Simulation summary

At the harmonic transition-state theory on r2SCAN+rVV10//rev-vdW-DF2 level, the reaction cyclo[CH(SiH)CHCHCHCH]* → (Cp)* + SiH* on Si-terminated PtSi(011) (axes b < a < c) (remark: the same calculation in rev-vdW-DF2 missed its lab check on barriers) shows a log10 of the forward rate constant in s⁻¹ (200 °C) of 4.2, a log10 of the forward rate constant in s⁻¹ (300 °C) of 5.9, a log10 of the forward rate constant in s⁻¹ (400 °C) of 7.1 and a log10 of the backward rate constant in s⁻¹ (300 °C, per site at unit coverages) of 8.8.
According to harmonic transition-state theory on r2SCAN+rVV10//rev-vdW-DF2, the reaction CH2C(O)CHC(CH2)O* + O* → CH2C(O)CHC(CH)O* + OH* on the Rh(211) surface (remark: the same calculation in rev-vdW-DF2 missed its lab check on barriers; the slab's lower magnetic state isn't used) has a log10 of the forward rate constant in s⁻¹ (200 °C, per site at unit coverages) of -1.5, a log10 of the forward rate constant in s⁻¹ (300 °C, per site at unit coverages) of 1.0, a log10 of the forward rate constant in s⁻¹ (400 °C, per site at unit coverages) of 2.7 and a log10 of the backward rate constant in s⁻¹ (300 °C, per site at unit coverages) of -1.9.
According to harmonic transition-state theory on optB88-vdW//rev-vdW-DF2, the reaction CH2CHCCH* → CHCHCCH* + H* on Ru(10-15) (remark: the same calculation in rev-vdW-DF2 missed its lab check on barriers) has a log10 of the forward rate constant in s⁻¹ (200 °C) of 8.3, a log10 of the forward rate constant in s⁻¹ (300 °C) of 9.1, a log10 of the forward rate constant in s⁻¹ (400 °C) of 9.7, a log10 of the backward rate constant in s⁻¹ (300 °C, per site at unit coverages) of 7.1 and a log10 of the reaction probability per collision from the gas (300 °C) of 0.0.
At the harmonic transition-state theory on r2SCAN+rVV10//rev-vdW-DF2 level, the reaction CH2CH* → C2H2* + H* on Co(0001) (remark: the same calculation in rev-vdW-DF2 missed its lab check on barriers) shows a log10 of the forward rate constant in s⁻¹ (200 °C) of 12.9, a log10 of the forward rate constant in s⁻¹ (300 °C) of 12.8, a log10 of the forward rate constant in s⁻¹ (400 °C) of 12.8 and a log10 of the backward rate constant in s⁻¹ (300 °C, per site at unit coverages) of 4.1.
According to harmonic transition-state theory on rev-vdW-DF2, TaNCl3(ads) → TaNCl2(ads) + Cl(ads) on ε-TaN(10-11) (N termination) (remark: this method missed its lab check on barriers) has a log10 of the forward rate constant in s⁻¹ (200 °C) of 12.2, a log10 of the forward rate constant in s⁻¹ (300 °C) of 12.3, a log10 of the forward rate constant in s⁻¹ (400 °C) of 12.3 and a log10 of the backward rate constant in s⁻¹ (300 °C, per site at unit coverages) of 6.2.
At the harmonic transition-state theory on r2SCAN+rVV10//rev-vdW-DF2 level, CH2NH2* dissociation into CH2* and NH2* on the Al/Sc-terminated Al3Sc(111) surface (remark: the same calculation in rev-vdW-DF2 missed its lab check on barriers) shows a log10 of the forward rate constant in s⁻¹ (200 °C) of 1.1, a log10 of the forward rate constant in s⁻¹ (300 °C) of 3.2, a log10 of the forward rate constant in s⁻¹ (400 °C) of 4.7 and a log10 of the backward rate constant in s⁻¹ (300 °C, per site at unit coverages) of -7.9.
At the harmonic transition-state theory on r2SCAN+rVV10//rev-vdW-DF2 level, the reaction CHNH2* → NH2* + CH* on Si-terminated TiSi(210) (axes b < c < a) (remark: the same calculation in rev-vdW-DF2 missed its lab check on barriers) shows a log10 of the forward rate constant in s⁻¹ (200 °C) of 2.0, a log10 of the forward rate constant in s⁻¹ (300 °C) of 4.1, a log10 of the forward rate constant in s⁻¹ (400 °C) of 5.5 and a log10 of the backward rate constant in s⁻¹ (300 °C, per site at unit coverages) of 1.4.
According to harmonic transition-state theory on rev-vdW-DF2, the surface reaction SiH2F_ads → SiH2_ads + F_ads on single-crystal Ir(211) (remark: this method missed its lab check on barriers; a pose with a barely broken bond is lower) has a log10 of the forward rate constant in s⁻¹ (200 °C) of 3.9, a log10 of the forward rate constant in s⁻¹ (300 °C) of 5.4 and a log10 of the forward rate constant in s⁻¹ (400 °C) of 6.5.
According to harmonic transition-state theory on RPBE//rev-vdW-DF2, AlClF2_ad → AlF2_ad + Cl_ad on Al-terminated γ-TiAl (110) has a log10 of the forward rate constant in s⁻¹ (200 °C) of 7.9, a log10 of the forward rate constant in s⁻¹ (300 °C) of 8.8, a log10 of the forward rate constant in s⁻¹ (400 °C) of 9.4, a log10 of the backward rate constant in s⁻¹ (300 °C, per site at unit coverages) of 11.6 and a log10 of the reaction probability per collision from the gas (300 °C) of 0.0.
At the harmonic transition-state theory on r2SCAN+rVV10//rev-vdW-DF2 level, the adsorbed-state conversion of Ti(NH2)F4 into Ti(HF)(NH)F3 on (100)-oriented TiN with nitrogen/titanium surface termination (remark: the same calculation in rev-vdW-DF2 missed its lab check on barriers; no saddle, and the path may rise further) shows a log10 of the forward rate constant in s⁻¹ (200 °C) of -4.5, a log10 of the forward rate constant in s⁻¹ (300 °C) of -1.3, a log10 of the forward rate constant in s⁻¹ (400 °C) of 0.8 and a log10 of the backward rate constant in s⁻¹ (300 °C) of 13.1.
According to harmonic transition-state theory on optB88-vdW//rev-vdW-DF2, the MoSi2(10-11) surface reaction MoOCl3* → MoCl3* + O* (hexagonal crystal structure, Si-terminated slab) (remark: the same calculation in rev-vdW-DF2 missed its lab check on barriers; the surface itself rearranges) has a log10 of the forward rate constant in s⁻¹ (200 °C) of 4.1, a log10 of the forward rate constant in s⁻¹ (300 °C) of 5.6, a log10 of the forward rate constant in s⁻¹ (400 °C) of 6.6, a log10 of the backward rate constant in s⁻¹ (300 °C, per site at unit coverages) of 4.5 and a log10 of the reaction probability per collision from the gas (300 °C) of 0.0.
According to harmonic transition-state theory on r2SCAN+rVV10//rev-vdW-DF2, scission of SiCl2F* into SiClF* and Cl* on the (100) face of the δ phase of Ni2Si terminated by Ni (axes b < a < c) (remark: the same calculation in rev-vdW-DF2 missed its lab check on barriers; only an estimate, as no saddle converged) has a log10 of the forward rate constant in s⁻¹ (200 °C) of 11.8, a log10 of the forward rate constant in s⁻¹ (300 °C) of 11.9, a log10 of the forward rate constant in s⁻¹ (400 °C) of 12.0 and a log10 of the backward rate constant in s⁻¹ (300 °C, per site at unit coverages) of 8.7.